Computed values

compound  space group  system  theory  surface energy [J/m²]
Zr3WOs3  R-3  (14-50) surface  DFT-r2SCAN  2.49
Cu3Ge2Nb2O12  C2/m  (10-1) surface plane  r2SCAN+U  1.51